Simulation summary

* Mo(110) with half a monolayer of O adsorbed at three-fold hollows in a (2×1) pattern, surface Mo atom (bonded to O and 10 Mo, and to O of the adsorbate; 1.1 Å below the adsorbate-free surface's top heavy atom; one of 2 alike) beside reacted SiMe3(OMe) (split into C3H9Si (on O) and CH3O (on Mo)), coverage 0.89 per nm²: r²SCAN ΔSCF on r²SCAN+rVV10 geometries (remark: its lab check passed, but had no case like this; other products may be lower) Mo 3d5/2 binding energy (referenced to the Fermi level, calibrated to one measured line) 228.16 eV, E$_B$(Mo 3d5/2) − E$_B$(substrate Mo 3d5/2) 0.26 eV, Mo 3d5/2 BE shift from the substrate line (initial-state part only) 0.39 eV, final-state (screening) contribution to the Mo 3d5/2 binding energy shift from the substrate line -0.13 eV